MgZnO₂ (space group No. 8), +1.5% uniaxial strain along [010] by rigid-ion Morse (force field) -> V/N 11.9 Å^3/atom
KBiTi₂O₆ (space group No. 225), at 6 GPa by revPBE -> electron effective mass 0.29 m_0
delta′-LiAl3 (space group Pm-3m), +1.5% uniaxial strain along [111] by DFT (r2SCAN) (remark: without LO-TO splitting) -> ω_max(Γ) 377 1/cm
Re₃Te₂Se₂Br, atomically thin sheet, +1% biaxial strain in its plane by DFT (PBE) -> ionization potential (IP) 5.97 eV
Ta2Mo3C5 (space group P-6m2) by SevenNet-l3i5 (machine-learned potential) -> modulus of rigidity (Hill average) 156.7 GPa, Young's modulus (Voigt–Reuss–Hill average) 397.5 GPa, elastic stiffness constant C11 469.7 GPa, elastic stiffness constant C12 194.6 GPa, elastic stiffness constant C13 147.6 GPa, elastic stiffness constant C33 678.1 GPa
beta-TaNO (space group No. 14), +3% uniaxial strain along [100], other dimensions held by HSE06@PBE -> calculated electronic band gap 3.38 eV; vs experiment: unstrained TaNO (P21/c): band gap = 2.5 eV (approximate value)
O1-nickel(IV) oxide (space group No. 164), +0.75% biaxial strain in the (0001) plane by PBE+D3(BJ) (remark: without LO-TO splitting) -> ω_max(Γ) 621 1/cm
TaW (space group No. 65), -3% uniaxial strain along [010] by DFT (r2SCAN) -> N(E) within ~0.2 eV of E_F 0.755 states/eV per atom, avg. Fermi velocity v_F 6.333 10⁵ m/s, strain energy E_s 8.083 meV atom⁻¹, uniaxial stress σ (positive in tension) -5.191 GPa